First-principles data

theta-Al<sub>2</sub>O<sub>3</sub>, Al-site vacancy (V<sub>Al</sub>), Al site with 4 O ligands, mean bond length 1.77 Å, net spin moment 1 μB when the charge is -2 and 0 μB when it is -3; r2SCAN (remark: an unsure charge correction; such values missed their lab check); FWHM at 0 K of the luminescence from electron capture by a centre of charge -2 0.75 eV; emission FWHM at 0 K for hole capture in charge state -3 0.53 eV
Si<sub>2</sub>H<sub>6</sub> adsorbed on the Si-terminated HfSi(210) surface (b < c < a); detailed balance with unit sticking on RPBE//rev-vdW-DF2 (remark: the same calculation in rev-vdW-DF2 missed its lab check on binding energies; an adsorbate has partly split); log10(k<sub>des</sub>/s⁻¹) at 200 °C 7.6; log10(k<sub>des</sub>/s⁻¹) at 300 °C 9.4; log10(k<sub>des</sub>/s⁻¹) at 400 °C 10.6
4H-SiC, complex formed by Si-site Ge and Si-site vanadium, 4H polytype, charge 0, spin 1/2, on the hexagonal site of Si and the quasi-cubic site of Si, about Cs symmetry, nucleus: Si with 4 C at 1.86 to 1.89 Å, 3.09 Å from the atom with the most spin, mean of 2 alike; PBEsol on HSE06 geometries (remark: the isotropic part lacks core polarization); ²⁹Si isotropic hyperfine coupling constant -35.4 MHz; anisotropic ²⁹Si hyperfine constant b (A∥ = a + 2b) -1.61 MHz
an isolated pair of neutral Lu atoms, lowest electronic state found, classical scattering by the repulsive part of the potential, by centre-of-mass energy; scalar-relativistic MP2 (remark: not checked against measurements; far from CCSD(T), as second order isn't enough); diffusion cross section at 100 eV 4.97 Å²
amorphous Si<sub>3</sub>N<sub>4</sub> surface carrying 4.3 × 10¹⁴ NH<sub>2</sub>/cm² and 4.3 × 10¹⁴ NH/cm², band of the antisymmetric N-H stretch of weakly hydrogen-bonded NH2 bonded to Si (mixed with the symmetric N-H stretch of hydrogen-bonded NH2 bonded to Si; one mode per cell) at the reacting site before the step N-H* + HfCl4 → N-HfCl3* + HCl, cell area 1.2 nm²; rev-vdW-DF2 (remark: one small patch, and a learned potential made the glass); mean bond distance of the stretching bonds 1.026 Å
ZrSiO<sub>4</sub> in I4<sub>1</sub>/amd, #141, Y–Y defect pair (Y<sub>Zr</sub>–Y<sub>Zr</sub>), most stable geometry for each charge state; HSE06 (remark: the supercell may bias an open shell's anisotropy; not checked against measurements); minimum principal component of the elastic dipole tensor, charge state -1, Fermi level at the valence band maximum (positive for expansion) 22.7 eV; intermediate principal component of the defect elastic dipole in charge state -1, Fermi energy at the valence-band maximum, positive for a defect that expands the host 25.3 eV; largest eigenvalue of the defect force-dipole tensor at charge -1, with the Fermi level at the valence band edge (positive when the defect expands the lattice) 26.3 eV
OH-terminated Si(111) (one OH per surface Si atom), those unreacted O-H bonds that were held in place (4 per cell) around the step O-H* + MoO2Cl2 → O-MoO2Cl* + HCl, cell area 1.2 nm²; finite-field PBEsol (remark: not checked against measurements; an idealized termination; each bond is taken as a local mode); ΣI_IR of their stretches (before the step, E ∥ surface normal) 51 km/mol
amorphous multicomponent oxide with In, Ga and Zn cations in a mole ratio of 3:1:1, O atom (bonded to 1 In and 2 Ga; 2.30 Å from the defect) at interstitial H (charge -1; as a hydroxyl; nearest metals Ga at 2.5 Å, In at 2.6 Å, In at 2.6 Å, Ga at 2.6 Å and In at 3.1 Å); LAK on r2SCAN geometries (remark: such values missed their lab check; a learned potential made the glass; metals trap two of the electrons, and in HSE06 such forms are almost never as stable as charge +1); ¹⁷O NMR quadrupolar coupling parameter C_Q 6.32 MHz
post-reactive complex for Ti(CH<sub>3</sub>)Cl<sub>3</sub> + Al(C<sub>2</sub>H<sub>5</sub>)<sub>3</sub> → Ti(C<sub>2</sub>H<sub>5</sub>)Cl<sub>3</sub> + Al(C<sub>2</sub>H<sub>5</sub>)<sub>2</sub>(CH<sub>3</sub>) (ligand exchange, gas phase), singlet spin state; ωB97X-D3(BJ); r_Al–C (bond formed during the reaction) 1.96 Å; Mayer bond order (MBO) of the Al–C bond created during the reaction 1.09
Ge adatom on W(100); RPBE (remark: the same calculation in r2SCAN+rVV10 missed its lab check on barriers); activation energy for adatom hopping along the easiest direction 1.489 eV; second-lowest directional hopping barrier for surface diffusion 1.612 eV; activation barrier for atomic exchange between the adatom and the surface layer 1.907 eV
amorphous oxide of Ga and Zn in the atomic ratio 1:2, O atom (bonded to 4 Zn; 2.77 Å from the defect) at an O vacancy holding two H (charge 0; as two H on metals; the missing O was bonded to 4 Zn; nearest metals Zn at 1.6 Å, Zn at 1.8 Å, Zn at 2.3 Å, Zn at 2.6 Å and Zn at 3.4 Å); r2SCAN (remark: such values missed their lab check; a learned potential made the glass); ¹⁷O NMR quadrupolar coupling parameter C_Q -2.90 MHz; quadrupole asymmetry parameter η 0.38
normal Si–N bond at the polar-face nitrided SiO<sub>2</sub>/4H-SiC interfaces, 1.2 Å into the 4H-SiC from interface 2, the C face, (000-1), of 4H-SiC against nitrided SiO2, total charge 0, reaction: among the atoms of Si-N + H2O, a step that breaks O-H and forms N-H and Si-O; HISS (remark: one path at one site in one model; a more direct path may be much lower; not checked against measurements); forward energy barrier 0.54 eV; reverse barrier 0.46 eV